Computed values

When tetragonal Ba$_2$FeNbO$_6$ [#123] (ε$_{biax}$ = -3% in the (001) plane) is calculated with PBEsol (remark: not the ground state), the strain normal to the (001) plane is 3.366 %.
We ran PBEsol on NaAlSi [P4/nmm] (+2.25% biaxial strain in the (001) plane) and found that its strain normal to the (001) plane is -1.347 %.
We ran PBE on tetragonal InBSb$_2$ [#115] (ε$_{biax}$ = -1% in the (001) plane) and found that its strain normal to the (001) plane is 0.794 %.
We ran PBE on ReMn5Pt2 [P4/mmm] (-1.5% biaxial strain in the (001) plane) and found that its strain normal to the (001) plane is 1.164 %.
We ran PBE on Co4NiAl5 [P4/m] (-2.4% biaxial strain in the (001) plane) and found that its strain normal to the (001) plane is 3.400 %.
When Rb2Ca2AsSb [P4mm] (+1% biaxial strain in the (001) plane) is calculated with PBEsol, the strain normal to the (001) plane is -0.874 %.
When tetragonal Ni$_6$GeSi [#123] (ε$_{biax}$ = +1% in the (001) plane) is calculated with PBEsol, the strain normal to the (001) plane is -1.062 %.
When Cr6RuIrN2 [P4/mmm] (+3% biaxial strain in the (001) plane) is calculated with PBE, the strain normal to the (001) plane is -1.635 %.